CoPdN₃ (R3c, #161) | PET-OMAD-S (machine-learned potential) | cell volume per atom: 9.3 A^3/atom
Sr₂AgBi (P4/mmm, #123), P4/mmm starting geometry (form 2) | AM05 | D(E) averaged from about 0.2 eV below to about 0.2 eV above EF: 0.342 states/eV per atom | mean Fermi speed: 5.213 10⁵ m/s
V₅MoSi₂ (P-4m2, #115) | PBEsol | calculated energy band gap: 0.00 eV
iron(II) pyrophosphate (C2/m, #12), -0.5% axial strain in the [010] direction | PBEsol (remark: doubtful: the gap is so narrow that the bands may be inverted) | orientationally averaged effective hole mass (harmonic average): 5.190 m_e
InAlTeO₂ (Cm, #8) | HSE12s | D(E) averaged from about 0.2 eV below to about 0.2 eV above EF: 0.094 states/eV per atom
RbFeGaF₆ (P312, #149) | PBE0 | highest spin moment of any atom: 3.642 Bohr magnetons
HfWS₄ (C2/m, #12), lattice parameters set to HfTiS₄ values | r2SCAN+D3(BJ) | mean NN distance: 2.466 Å | mean W-site bond distance (CN = 6): 2.456 Å
CrIr3 (Pm-3m), +1.5% uniaxial strain along [111], other dimensions held | r2SCAN+SOC | net magnetization: 0.35 μB/atom